At the harmonic transition-state theory on optB88-vdW//rev-vdW-DF2 level, AlH(CH$_3$)$_2$Cl* → AlH(CH$_3$)$_2$* + Cl* on θ-CuAl$_2$(101) (Al/Cu-terminated) (remark: the same calculation in rev-vdW-DF2 missed its lab check on barriers; a bond is so stretched that an adsorbate may be little more than its pieces) shows a log10 of the forward rate constant in s⁻¹ at 200 °C of 9.8, a log10 of the forward rate constant in s⁻¹ at 300 °C of 10.3 and a log10 of the forward rate constant in s⁻¹ at 400 °C of 10.7.
At the r2SCAN ΔSCF on r2SCAN+rVV10 geometries level, a Ga atom (bonded to 3 C, and to O of the surface) of intact adsorbed GaMe3 on bare ($\bar{1}$11) surface of monoclinic ZrO$_2$ (at a coverage of 0.75/nm²) (remark: its lab check passed, but had no case like this; its calibration, in a metal, may not carry over) shows a binding energy E$_b$ of the gallium 2p3/2 level with respect to the vacuum level of the surface without adsorbates (calibrated to one measured line) of 1121.54 eV.
According to ωB97X-D3(BJ), the gas-phase protolysis Co(CH2CHCH2)(CO)3 + H2O2 → Co(OOH)(CO)3 + CH3CHCH2 has a length of the reacting Co–C bond in the first reactant of 1.99 Å, a Co–C Mayer bond order in the first reactant (reacting bond) of 1.93, a net charge on the Co atom in reactant 1 by Hirshfeld partitioning of -0.02 e, an internuclear distance of the reacting H–O bond in the second reactant of 0.97 Å and a H-O Mayer BO (reacting bond, reactant 2) of 0.98.
At the rev-vdW-DF2//r2SCAN+rVV10 level, the reaction O-Sc(C5H5)2* + H2O → O-Sc(C5H5)(OH)* + CpH (co-reactant's ligand exchange; following O-H* + ScCp3 → O-Sc(C5H5)2* + CpH; the grafted Sc is bonded to one O and one OH of the surface) on α-cristobalite SiO2(101) with 4.9 single silanols per nm² (1.63 nm² cell) (remark: not checked against measurements; includes a rearrangement of the surface) shows a reactant E$_{ad}$ (negative for exothermic adsorption) of -1.01 eV.
According to LAK on r2SCAN geometries, Te-doped GaSb (F-43m, 6.25% of Sb sites substituted, 1.1×10²¹ cm⁻³) (regular array of uncharged dopant atoms, r2SCAN+rVV10-optimized cell of the undoped host, spin-orbit effects omitted) (remark: not checked against measurements) has a doped-to-undoped band velocity ratio at the Fermi surface, corrected for supercell band folding of 0.98, an unfolded spectral weight at the Fermi level of 93 %, a Te contribution to the band at the Fermi level of 5.7 % and a Fermi-surface band character from the original atom on the dopant site, before substitution of 3.3 %.
According to ωB97M-V/SMD//B3LYP-D4, Ta–O bond cleavage in TaO(OH)$_2$-OTaO(OH)$_2$ (Ta$_2$O$_5$ cluster model) by two HF molecules in aqueous solution (3 extra explicit H2O, [preassociated etchant] = 1 M, via initial coordination of the entering group to the metal) (remark: this method missed its lab check; rough, as its top isn't a saddle; the metal has fewer neighbors than in many solids, so may react far more easily than its film; the metal may hold too few waters; ωB97M-V's barriers on metals are below measured ones; forms with a further bridge, which can be much lower, were left out) has a decadic logarithm of the Eyring–Polanyi rate per bond in s⁻¹ at 25 °C with the pre-formed etchant complex at 1 mol dm⁻³ of 0.6.
According to DFT-HSE06, a near-interfacial V_O center in the SiO$_2$ (amorphous)/β-Ga$_2$O$_3$($\bar{2}$01) stack (0.4 Å into the amorphous SiO2 from interface 1, total charge +2, reaction: H in the O vacancy + H on a nearby anion → the vacancy + H2) (remark: one path at one site in one model; an end point may not be fully relaxed; more than one step, with one saddle converged; the reactants have a lower arrangement; not checked against measurements) has a ΔE‡ (forward) of 0.55 eV.
According to optB88-vdW//rev-vdW-DF2, the elementary step *SiH$_2$I$_2$ → *SiHI$_2$ + *H on the Si/Ti-terminated (131) facet of TiSi$_2$ (C54 structure, a < b < c) (remark: the same calculation in rev-vdW-DF2 missed its lab check; an adsorbate has partly split; it probably has a faster way to split) has a transition-state energy relative to the adsorbed reactant of 0.40 eV.
According to DFT (LDA), perovskite (SrTiO$_3$)_8 containing 6 Sr-site Ba and 6 Ti-site Hf (single special quasi-random structure, zero-stress relaxed, space group Cm (No. 8), pseudocubic axes with a ≤ b ≤ c, monodomain, 0 K, constant-strain conditions) (remark: the same calculation in r2SCAN+rVV10 missed its lab check; the cell is polar, so this may be a frozen ferroelectric's response; omits the quantum motion that keeps real SrTiO3 non-polar) has an average static dielectric constant of 50.1, a static k-value in the a direction of 56.5, a static dielectric constant along b of 56.5 and a zero-frequency relative permittivity for E ∥ c of 37.3.
At the RPBE level, a phosphorus adatom on aluminum (110) (remark: not checked against measurements) shows an adatom adsorption energy E$_{ads}$ (gas-phase atom as zero, negative if bound) of -4.201 eV.
According to transition-state theory on RPBE with PBEsol's prefactor, isolated Rh(ads) at step B (triangular microfacet) of Ru(0001) (remark: the same calculation in r2SCAN+rVV10 missed its lab check on barriers; the prefactor is assumed, and may be tenfold off) has an interlayer mass-transport rate per path, exchange mechanism, downward, at 400 °C of 1.1e+07 s⁻¹.
According to rev-vdW-DF2, CH$_3$CCHCCH$_2$(ads) on Ni$_2$Al$_3$(10$\bar{1}$1) with Al termination has a net Bader charge of the adsorbate of -2.88 e, an adsorption-induced work function shift Δφ for a surface area of 1.21 nm² per adsorbate of 0.01 eV and a highest adsorbate normal-mode frequency (harmonic approximation) of 2952 1/cm.
According to binary-encounter-Bethe (BEB) theory on G0W0 levels//ωB97X-D3(BJ), gaseous SiH(OEt)3 (name: triethoxysilane) (remark: this method missed its lab check) has a peak electron-impact total ionization cross section (TICS) of 25.7 Å².
At the PBEsol ΔSCF on HSE06 geometries level, a Ge atom (bonded to 1 Si at 2.43 Å and 2 Ge at 2.46 to 2.61 Å; 2.0 Å from the defect's centre; 4.9 Å into the Si0.5Ge0.5 from the interface) at a Si vacancy (charge -1; spin moment 1 μB; 3.5 Å into the Si0.5Ge0.5 from the interface) in a stack of coherent epitaxial Si$_{0.5}$Ge$_{0.5}$ film on Si(001) (remark: atoms' shifts narrowly missed their lab check; one small model of the interface) shows a ΔE$_{init}$(Ge 2p) relative to the mean binding energy inside defect-free Si$_{0.5}$Ge$_{0.5}$ of -0.08 eV.
At the ωB97X-D3(BJ) level, the gas-phase oxidative addition W(CO)5 + HBr → WHBr(CO)5 shows an entropy change at 298 K and 1 bar from the separated reactants to the singlet activated complex of step 2 of 2 of -133.5 J/(mol K) and a ZPE(TS) − ΣZPE(separated reactants) for step 2 of 2 on the singlet path of -2.2 kJ/mol.
At the DFT-r2SCAN level, Zn on Ga's site next to interstitial F in wurtzite GaN (space group P63mc) (charge 0) shows a q$_{Bader}$(Ga) averaged over 2 atoms 3.1 Å from the defect center of 1.65 e, a q$_{Bader}$(Ga) averaged over 2 atoms 3.3 Å from the defect center of 1.61 e, a Q_Ga (Bader, single atom at r = 3.4 Å from the defect centre) of 1.61 e, a Q_N (Bader, single atom at r = 3.4 Å from the defect centre) of -1.60 e, a q$_{Bader}$(Ga) averaged over 2 atoms 3.6 Å from the defect center of 1.60 e and a Q_N (Bader, single atom at r = 3.6 Å from the defect centre) of -1.61 e.
According to r2SCAN+rVV10, a Si atom (bonded to 2 H and 2 N, and to O of the surface) of intact adsorbed SiH2(NEt2)2 on bare MgO(100) (coverage 0.57 per nm²) has a smallest bond length d(Si–H) of 1.55 Å, a largest bond length d(Si–H) of 1.56 Å, a bond distance R(Si–N) of 1.81 Å, an adsorbate–substrate bond distance d(Si–O) of 1.73 Å and a vertical offset Δz from the highest non-H atom of the pre-adsorption surface of 1.9 Å.
According to HSE06//r2SCAN+rVV10, a single P adatom on monolayer h-BN (remark: the same calculation in r2SCAN+rVV10 missed its lab check on barriers; functionals disagree on its spin) has an E$_a$ for hopping along the fast-diffusion direction of 0.003 eV.
According to DD-RSH-CAM, Ca$_{\mathrm{In}}$ in ordered In$_{0.25}$Al$_{0.75}$P (space group P$\bar{4}$3m) (alloy with ordered site occupancies) (remark: not converged with the cell's size; a lower state may be missing; this method missed its lab check on levels) has an emission bandwidth at 300 K for electron capture by a center of charge 0 of 0.30 eV.
According to LAK on r2SCAN geometries, an O atom (bonded to 1 Ga and 3 Zn; 2.39 Å from the defect) at an O vacancy holding two H (charge 0; as two H on metals; the missing O was bonded to 2 Ga and 1 Zn; nearest metals Ga at 1.7 Å, Ga at 1.9 Å, Zn at 2.0 Å, Zn at 3.0 Å and Ga at 3.1 Å) in amorphous GaZnO_x (Ga/Zn = 2/1) (remark: such values missed their lab check; a learned potential made the glass) has a C_Q(¹⁷O) of 2.10 MHz.
At the PBEsol on HSE06 geometries level, Be on Ga's site next to Li on Ga's site in beta-Ga2O3 (space group C2/m) (charge -2, spin 1/2, on the Ga site with 4 O at a mean 1.84 Å and the Ga site with 6 O at a mean 2.00 Å, about C1 symmetry, nucleus: Ga with 4 O at 1.81 to 1.86 Å, 3.37 Å from the atom with the most spin) shows a ⁶⁹Ga quadrupolar coupling constant C$_Q$ of -19.5 MHz and a spin-up minus spin-down electron count in the atom's Voronoi cell of -0.001 electrons.
According to TASK, near-interfacial nitrogen vacancy in the Al$_2$O$_3$/Al$_{0.25}$Ga$_{0.75}$N(0001) system (Al$_{0.25}$Ga$_{0.75}$N side of interface 2, the N-face (000$\bar{1}$) of Al$_{0.25}$Ga$_{0.75}$N facing Al$_2$O$_3$, 0.9 Å in, 1 Al and 3 Ga neighbours) (remark: one site in one model; the same calculation in HSE06 missed its lab check) has an ε(+1/0) − E$_{VBM}$, Al$_{0.25}$Ga$_{0.75}$N of 3.26 eV.
At the LAK on r2SCAN geometries level, a Ga atom (bonded to 4 O; 1.58 Å from the defect) at an O vacancy (charge +2; the missing O was bonded to 2 In, 1 Ga and 1 Zn; nearest metals Ga at 1.6 Å, Zn at 2.1 Å, In at 2.6 Å, In at 2.8 Å and Zn at 3.4 Å) in non-crystalline In–Ga–Zn oxide with [In]:[Ga]:[Zn] = 2:1:2 (remark: such values missed their lab check; a learned potential made the glass) shows a gallium-71 quadrupolar coupling C_Q of 25.0 MHz.
According to DFT-HSE06, Zr on Hf's site next to interstitial N in monoclinic HfO2 (space group P21/c) (charge 0, spin 1/2, about C1 symmetry, nucleus: O with 1 N at 1.38 Å, 2 Hf at 2.16 to 2.22 Å and 1 Zr at 2.32 Å, 1.38 Å from the atom with the most spin) (remark: this charge is never the stable one) has an oxygen-17 hyperfine interaction tensor eigenvalue closest to zero of 14.0 MHz, an intermediate-magnitude principal value of the ¹⁷O hyperfine tensor of 17.9 MHz, a largest-magnitude principal value of the ¹⁷O hyperfine tensor of -94.8 MHz and a core spin-polarisation contribution to A$_{iso}$(¹⁷O) of 29.5 MHz.